Computed values

Calculations on IrO2 [P42/mnm] (+3.38% shear strain between [100] and [001]) with MACE-MPA-0 (machine-learned potential) (remark: without LO-TO splitting) yield a highest phonon wavenumber at q = 0 (without LO–TO splitting) of 662 1/cm. Experiment gives unstrained IrO2 (rutile, P42/mnm) a highest zone-centre phonon of 752 cm⁻¹ (A1g, highest of Raman-active modes only, Raman scattering).

Calculations on tetragonal FeGa5Hf [P4/mmm] ([100] axis strained uniaxially by -2.4%) with r²SCAN (remark: without LO-TO splitting) yield a highest phonon wavenumber at q = 0 (without LO–TO splitting) of 324 1/cm.

With rVV10, we obtain for monoclinic ordered Zr0.5Ti0.5Te2 [C2/m] (remark: without LO-TO splitting) a highest phonon wavenumber at q = 0 (without LO–TO splitting) of 228 1/cm.

With r²SCAN, we obtain for hexagonal Cd2MnTe3 [P63mc] (remark: not the ground state; without LO-TO splitting) a highest phonon wavenumber at q = 0 (without LO–TO splitting) of 197 1/cm.